PuS in P63/mmc (started as NiAs type) was studied in DFT-PBEsol, where its E_f equals -1.7 eV atom⁻¹. In experiments on PuS (Fm-3m), the formation enthalpy is -105 kcal/mol (298 K).